{"compound": "Bi₂Ge₂S₅", "space_group": "P-3m1, No. 164", "method": "BSE on r2SCAN", "S K-edge linear dichroism [Mb]": 0.16, "energy of the first S K-edge peak below the conduction band minimum (BSE) [eV]": -0.7}
{"compound": "Ga₂TeS₂", "space_group": "I4₁md, No. 109", "method": "BSE on r2SCAN", "S K-edge linear dichroism [Mb]": 0.09, "energy of the first S K-edge peak below the conduction band minimum (BSE) [eV]": 0.8}
{"compound": "Rb₂Hg₃Sn₂S₈", "space_group": "P2₁/c, No. 14", "method": "BSE on r2SCAN", "S K-edge linear dichroism [Mb]": 0.22, "energy of the first S K-edge peak below the conduction band minimum (BSE) [eV]": 1.0}
{"compound": "Tl2P2S6", "space_group": "Immm", "method": "BSE on r2SCAN", "S K-edge linear dichroism [Mb]": 0.23, "energy of the first S K-edge peak below the conduction band minimum (BSE) [eV]": 0.1}
{"compound": "Na₂In₂GeS₆", "space_group": "Cc, No. 9", "method": "BSE on r2SCAN", "S K-edge linear dichroism [Mb]": 0.38, "energy of the first S K-edge peak below the conduction band minimum (BSE) [eV]": 0.7}
{"compound": "Cu₂In₂SeS₃", "space_group": "C2, No. 5", "method": "BSE on r2SCAN", "S K-edge linear dichroism [Mb]": 0.10, "energy of the first S K-edge peak below the conduction band minimum (BSE) [eV]": -0.9}
{"compound": "Cu2ZnGeSe2S2", "space_group": "C2", "method": "BSE on r2SCAN", "S K-edge linear dichroism [Mb]": 0.29, "energy of the first S K-edge peak below the conduction band minimum (BSE) [eV]": 0.4}
{"compound": "NaDyS₂", "space_group": "R-3m, No. 166", "method": "BSE on r2SCAN", "S K-edge linear dichroism [Mb]": 0.09, "energy of the first S K-edge peak below the conduction band minimum (BSE) [eV]": -3.0}